| compound | symmetry | system | functional | result |
|---|---|---|---|---|
| CrTiO$_{4}$ | P2$_{1}$/c, No. 14 | start: HSE06 | DFT (HSE06) | HSE06 starting-point band gap for G0W0 1.08 eV |
| NiRh$_{6}$Ga$_{5}$ (112) surface | Immm, No. 71 | - | r²SCAN | workfunction 4.5 eV |
| TlPbSe2 | Cmcm | - | r²SCAN with spin-orbit coupling | E$_{inv}$ (r2SCAN, negative for inverted bands) 0.51 eV |
| MnPd3Cu4 | Immm | - | PBEsol+DMFT at 600 K with a fixed double counting, paramagnetic | E$_{g}$ (DMFT, paramagnetic) 0.0 eV; maximum DMFT instantaneous local moment √⟨m_z²⟩ 4.11 μ_B; maximum persistent local moment μ$_{loc}$ (one Cartesian component, paramagnetic DMFT) 4.02 μ_B |
| LaI$_{4}$ | P$\bar{1}$, No. 2 | - | rev-vdW-DF2 | ρ 5.08 g/cc; E$_{compound}$ − E$_{competing}$ phases 31 meV per atom |
| CaGa2SnN4 | I-42m | - | HSE06 | calculated bandgap 2.2 eV |
| TiAu$_{4}$ | I4/m, No. 87 | - | r²SCAN | ρ 16.34 g/cc; E$_{compound}$ − E$_{competing}$ phases -12 meV per atom; density of states at the Fermi energy 0.38 per eV per atom |
| Bi$_{2}$Sn$_{3}$Se$_{6}$ | R$\bar{3}$m, No. 166 | - | optB86b-vdW | volume per atom 28 Å3/atom |
| SrFeC (001) surface | P4/nmm, No. 129 | - | r²SCAN+rVV10 | workfunction 3.3 eV |
| Zr6Co7Al16 | Fm-3m | - | PBEsol | volume per atom 15 Å3/atom |
| Ba$_{2}$CeMnO$_{5}$ | Cmc2$_{1}$, No. 36 | - | r²SCAN+U | ΔH$_{f}$ -3.0 eV/atom |
| Ni3Cu | Pm-3m | - | r²SCAN | elastic shear modulus 88 GPa; elastic modulus (E) 231 GPa |
| forsterite (magnesium orthosilicate) | Pnma, No. 62 | - | derived from diffusion Monte Carlo on cohesion (with LDA's fixed nodes) and from the RPA on formation and cohesion (on r²SCAN's orbitals) | RPA underestimation of the cohesive energy 0.22 eV/atom |
| MgTe$_{6}$O$_{13}$ | R$\bar{3}$, No. 148 | - | diffusion Monte Carlo on cohesion (with LDA's fixed nodes, against r²SCAN) | ΔE$_{coh}$ (DMC − DFT) -0.22 eV/atom |
| Al$_{3}$CrO$_{6}$ | R3, No. 146 | - | r²SCAN+U | ΔH$_{f}$ -3.1 eV/atom |
| ZnV$_{3}$O$_{8}$ | Iba2, No. 45 | - | PBEsol+DMFT at 600 K, paramagnetic | maximum DMFT instantaneous local moment √⟨m_z²⟩ 1.61 μ_B; maximum persistent local moment μ$_{loc}$ (one Cartesian component, paramagnetic DMFT) 0.98 μ_B; paramagnetic bandgap E$_{g}$ calculated with DMFT 0.91 eV |